Simulation summary

Calculations on [MoO(NO3)(OH)2(H2O)2](aq) (distorted octahedral, doublet, ligand bound by 1 O; ligand, in any protonation state: nitrate) with ωB97M-V/SMD//B3LYP-D4 with no outer waters yield a spin population at the Mo center of 0.99.